Simulation summary

We ran HSE06 on MnFe2ZnN (P4/mmm, No. 123) and found that its bulk modulus is 139 GPa. We ran PBEsol on WNi2 (Immm, No. 71) and found that its bulk modulus is 279 GPa. When ZrAgCu (I4mm, No. 107) is calculated with HSE06, the bulk modulus is 121 GPa. We ran PBEsol on AgCd2Ga (R3m, No. 160) and found that its bulk modulus is 73 GPa. We ran PBEsol on Mg2Sn2GeO8 (C2, No. 5) and found that its bulk modulus is 131 GPa. We ran PET-OMAD-S (machine-learned potential) on ordered Ge0.75Sn0.25O2 (C2/m, No. 12) and found that its bulk modulus is 211 GPa. We ran MACE-MPA-0 (machine-learned potential) on LaNi4In (F-43m) and found that its bulk modulus is 120 GPa. We ran PBEsol on Fe2GaB2 (Cmmm, No. 65) and found that its bulk modulus is 224 GPa. When LaAl4 (I4/mmm, No. 139) is calculated with PBEsol, the bulk modulus is 75 GPa. When La2SSe2 (Immm) is calculated with PET-OMAD-S (machine-learned potential), the bulk modulus is 47 GPa. We ran PET-OMat-S (machine-learned potential) on Y2Ni2GeSi (P-6m2, No. 187) and found that its bulk modulus is 84 GPa. We ran PBEsol on PbAl2ZrO6 (P-3m1, No. 164) and found that its bulk modulus is 162 GPa.